{"formula": "Eu5SiO4Cl6", "sg": "C2/c", "case": "151Eu Mössbauer spectrum", "xc": "r2SCAN", "mean IS (vs. EuF3) [mm/s]": -14.1}
{"formula": "Eu2CdP2", "sg": "Cmc21, orthorhombic", "case": "151Eu Mössbauer spectrum", "xc": "r2SCAN+rVV10", "mean IS (vs. EuF3) [mm/s]": -9.7}
{"formula": "Eu2Ta2O7", "sg": "Cmcm, orthorhombic", "case": "151Eu Mössbauer spectrum", "xc": "r2SCAN", "mean IS (vs. EuF3) [mm/s]": -12.1}
{"formula": "Eu2NiRhIn4", "sg": "Amm2, orthorhombic", "case": "151Eu Mössbauer spectrum", "xc": "r2SCAN", "mean IS (vs. EuF3) [mm/s]": -7.8}
{"formula": "Eu3Ga4Ge6", "sg": "C2/m", "case": "151Eu Mössbauer spectrum", "xc": "r2SCAN", "mean IS (vs. EuF3) [mm/s]": -10.1}
{"formula": "Eu7Au3", "sg": "P63mc, hexagonal", "case": "151Eu Mössbauer spectrum", "xc": "r2SCAN", "mean IS (vs. EuF3) [mm/s]": -5.7}
{"formula": "Eu2RhH7", "sg": "C2/c", "case": "151Eu Mössbauer spectrum", "xc": "r2SCAN", "mean IS (vs. EuF3) [mm/s]": -10.8}
{"formula": "Eu11Zn6Sb12", "sg": "C2/m, monoclinic", "case": "151Eu Mössbauer spectrum", "xc": "r2SCAN+rVV10", "mean IS (vs. EuF3) [mm/s]": -10.4}
{"formula": "K2Na2Eu4Ta2O13", "sg": "C2/c", "case": "151Eu Mössbauer spectrum", "xc": "r2SCAN", "mean IS (vs. EuF3) [mm/s]": 1.0}
{"formula": "Eu2GeMoO8", "sg": "I-4", "case": "151Eu Mössbauer spectrum", "xc": "r2SCAN", "mean IS (vs. EuF3) [mm/s]": 1.4}
{"formula": "LiEu4Ti3O12", "sg": "P-1", "case": "151Eu Mössbauer spectrum", "xc": "r2SCAN", "mean IS (vs. EuF3) [mm/s]": -2.1}
{"formula": "Eu3GdAl8", "sg": "R3m", "case": "151Eu Mössbauer spectrum", "xc": "r2SCAN", "mean IS (vs. EuF3) [mm/s]": -6.3}
{"formula": "Eu5O4(SeO3)2Br3", "sg": "C2/m, monoclinic", "case": "151Eu Mössbauer spectrum", "xc": "r2SCAN", "mean IS (vs. EuF3) [mm/s]": 0.5}
{"formula": "Eu4Bi2O", "sg": "I4/mmm, tetragonal", "case": "151Eu Mössbauer spectrum", "xc": "r2SCAN+rVV10", "mean IS (vs. EuF3) [mm/s]": -9.9}
{"formula": "Eu5Sn3S12", "sg": "Pmc21, orthorhombic", "case": "151Eu Mössbauer spectrum", "xc": "r2SCAN", "mean IS (vs. EuF3) [mm/s]": -7.6}
{"formula": "Eu2GeO5", "sg": "C2/c, monoclinic", "case": "151Eu Mössbauer spectrum", "xc": "r2SCAN", "mean IS (vs. EuF3) [mm/s]": 1.5}